When HoCoGe$_3$ (I4mm, #107) is calculated with r2SCAN, the elastic shear modulus is 52 GPa and the E-modulus is 135 GPa.

We ran r2SCAN, for one domain at 0 K on Y$_3$MnO$_7$ (C222$_1$, #20) and found that its abs(d$_{33}$) is 0.0 pC/N.

When rocksalt yttrium monoselenide is calculated with phonons alone in r2SCAN, at 300 K, the r2SCAN electron mean free path at 300 K, including any spin-orbit correction is 3.0 nm and the phonon contribution to the electrical resistivity at 300 K is 37.09 μΩ·cm.

We ran r2SCAN on CuIn$_3$P$_2$S$_2$ (P$\bar{4}$m2, #115) and found that its r2SCAN high-frequency relative permittivity is 9.91.

When eta-W$_3$Fe$_3$C is calculated with r2SCAN, the D$_{calc}$ is 13.92 g cm⁻³, the formation energy with respect to competing phases is 91 meV atom⁻¹, the E$_{coh}$ is 6.46 eV/atom and the DOS at E$_F$ is 0.70 per eV per atom.

When Ag$_2$SnSeS$_2$ (Cmc2$_1$, #36) (element: Ag) is calculated with a learned potential, harmonic, on a structure that the potential relaxed and DFT didn't, the lowest zone-center optical phonon frequency (MLIP, imaginary shown as negative) is 23 cm⁻¹, the maximum phonon frequency at Γ from a machine-learned interatomic potential (no NAC) is 383 cm⁻¹, the phonon ω$_{min}$ over cell-doubling q (ML potential, < 0 if imaginary) is 10 cm⁻¹, the largest imaginary phonon frequency from a machine-learning potential (given as negative, 0 if none) is 0 cm⁻¹, the maximum phonon frequency (machine-learning potential) is 407 cm⁻¹ and the mean phonon frequency ⟨ω⟩ (MLIP) is 156 cm⁻¹.

We ran r2SCAN+rVV10 on Dy$_4$MgS$_7$ (C2/m, #12) (remark: 4f levels left out) and found that its calculated bandgap is 1.12 eV.

When TiNb$_3$O$_6$ (R$\bar{3}$, #148) is calculated with r2SCAN+U, the atomic volume is 13.1 Å3/atom.

We ran r2SCAN on Sc$_3$Ru$_2$Au (P4/mmm, #123) and found that its D$_{calc}$ is 8.58 g cm⁻³, its formation energy with respect to competing phases is -18 meV atom⁻¹, its E$_{coh}$ is 5.43 eV/atom and its DOS at E$_F$ is 0.39 per eV per atom.

We ran r2SCAN on Ti$_5$InAl$_4$ (P4/mmm, #123) and found that its energy width of the hyperbolic regime is 0.00 eV, its chroma C* is 2, its L* colour parameter is 76.1, its CIELAB a* is -1, its yellowness (b*) is 2 and its plasma energy (minimum over polarisation directions) is 2.41 eV.

When Ag2Si (Fm-3m) is calculated with G0W0 from r2SCAN, the hot-electron lifetime at 2 eV (G0W0) is 5.5 fs, the G0W0 electron inelastic scattering length at 2 eV is 4.6 nm, the G0W0 electron inelastic scattering length at 5 eV is 2.6 nm, the hot-hole lifetime at 2 eV (G0W0) is 6.4 fs and the hole IMFP at 2 eV (G0W0) is 5.2 nm.

We ran derived from AMSET without the carriers' screening of phonons (r2SCAN's bands fitted to HSE06's, with spin-orbit coupling), and from the phonons' Boltzmann equation (r2SCAN+rVV10) on CdInAsS (R3m) and found that its figure of merit zT at 600 K and optimal hole doping, with κ$_l$ scaled from its 300 K value is 0.095.